First-principles data

The $\mathrm{F_{N}}$–$\mathrm{In_{Ga}}$ center in hexagonal GaN (charge +1, spin 1/2, about Cs symmetry, nucleus: Ga with 4 N at 1.93 to 1.99 Å, 5.23 Å from the atom with the most spin) was studied in DD-PBE0 on HSE06 geometries (remark: this charge is never the stable one), where its ⁶⁹Ga quadrupole coupling constant equals 13.2 MHz and its ∫(ρ↑ − ρ↓) dV over the atom's Voronoi cell equals 0.004 electrons.
$\mathrm{Sb_{Ga}}$ in monoclinic Ga$_2$O$_3$ (charge +1, spin 1/2, on the Ga site with 6 O at a mean 2.00 Å, about Cs symmetry, nucleus: Ga with 4 O at 1.82 to 1.86 Å, 3.37 Å from the atom with the most spin, mean of 2 alike) was studied in DD-PBE0 on HSE06 geometries (remark: this charge is never the stable one), where its ⁶⁹Ga quadrupole coupling constant equals 17.2 MHz and its ∫(ρ↑ − ρ↓) dV over the atom's Voronoi cell equals 0.005 electrons.